First-principles data

## CrF4 [C2/c], (310) surface, ending in F over F and 2 F, from the bulk band edges
r2SCAN+U+rVV10 results
IP: 9.35 eV

## MgBeSi2P4 [I-4], substitutional Al impurity at the Mg site (AlMg), in the growth limit that most favours this defect
r2SCAN with HSE06 band edges results
formation energy at the VBM for charge state +1: -1.56 eV
formation energy at the VBM for charge state 0: 0.36 eV